Simulation summary

ordered In0.25Al0.75P [P-43m, #215], Ca atom occupying an In lattice site by r²SCAN, against HSE06's band edges => acceptor level position above Ev 0.56 eV, deepest defect energy level (above the VBM or below the CBM, whichever is closer) 0.56 eV, defect luminescence band maximum 1.60 eV, classical capture barrier height in the configuration coordinate diagram 2.51 eV
magnesium beryllium tin phosphide MgBeSn2P4 [I-4, #82], Ti atom occupying a Sn lattice site by r²SCAN, against HSE06's band edges => acceptor level position above Ev 1.35 eV, deepest defect energy level (above the VBM or below the CBM, whichever is closer) 0.53 eV, defect luminescence band maximum 1.23 eV, classical capture barrier height in the configuration coordinate diagram 3.17 eV
lead selenide Pb2Se5 [P1, #1], S interstitial by r²SCAN+rVV10, against HSE06's band edges => acceptor level position above Ev 0.33 eV, deepest defect energy level (above the VBM or below the CBM, whichever is closer) 0.33 eV
ordered GaAs0.75P0.25 [P-43m, #215], C atom occupying an As lattice site by a hydrogen-like model (on r²SCAN's band mass) (remark: a hydrogen-like estimate) => acceptor level position above Ev 0.04 eV, deepest defect energy level (above the VBM or below the CBM, whichever is closer) 0.04 eV